polar orthorhombic (Pca21) HfO2 with Y on 6.25% of the cation sites and compensating vacancies on 1.56% of the O sites, with the dopants filling adjacent cation planes in turn, normal to the polar phase's b axis, stress-free, Hf30Y2O63 cell, uniform polarization reversal through the tetragonal structure by LDA (remark: the same calculation in r2SCAN+rVV10 missed its lab check; real films switch at far lower fields) => intrinsic coercive field from the path's steepest slope (forward) 14.6 MV/cm, intrinsic coercive field from the path's steepest slope (backward) 11.8 MV/cm